formula	symmetry	functional	E_form [eV per atom]	measured
C26H38N4NiO4	P-1	r2SCAN+rVV10	-0.17	-
Y2IrZnC	P4/mmm	r²SCAN	-0.59	-
AgCr2S4	C2/m	r²SCAN	-0.75	-
Ag3VS4	C2/c	r²SCAN	-0.43	-
MgHgPtO4	Imma	r²SCAN	-1.26	-
Ti3TaZn	C2/m	r²SCAN	-0.04	-
Ir2ZnIn	P4/mmm	r²SCAN	-0.19	-
Tl2MgO4	Imma	r²SCAN	-1.38	-
Rb2BiCu3F12	R-3m	r²SCAN	-2.26	-
PtSbP	P21/c	r²SCAN	-0.56	-
Ca5La	P4/mmm	r²SCAN	0.03	-
CaScCu4	F-43m	r²SCAN	-0.09	-
Lu2CH2	P-3m1	r²SCAN	-0.72	-
RbCdUBr6	P-31c	r2SCAN+U	-1.60	-
Cs2KTlBi2	Ibam	r2SCAN+rVV10	-0.47	-
RbMnSn2Br8	P-1	r2SCAN+U+rVV10	-1.03	-
germanium dioxide	C2221	r²SCAN	-1.72	GeO2 (phase not stated): formation enthalpy -138.7 kcal/mol (crystalline)
CoRhPt2	P4mm	r²SCAN	-0.06	-
Ba4Tb2Cd3S10	Cmc21	r2SCAN+rVV10	-1.96	-
RbGdMgTe3	Cmcm	r2SCAN+rVV10	-1.42	-
LaSc2Pd9	P4/mmm	r²SCAN	-0.84	-
IrAuZn2	Cmmm	r²SCAN	-0.24	-
ZnPdF4	I-4	r²SCAN	-1.88	-
C7H9LiO9S	P-1	r2SCAN+rVV10	-0.89	-
CsSiTe3	Cc	r2SCAN+rVV10	-0.58	-
CoNiAl2	P4/mmm	r²SCAN	-0.62	-
Ti3Au2Ga	P4/mmm	r²SCAN	-0.46	-
MnCo2GaC	P4/mmm	r²SCAN	-0.02	-
YSc2Zr	C2/m	r²SCAN	0.06	-
BaIn2PaCl8	Pmmm	r2SCAN+rVV10	-2.00	-
LiZr2N3	Immm	r²SCAN	-1.70	-
K2PuI4Cl2	C2/m	r2SCAN+rVV10	-1.66	-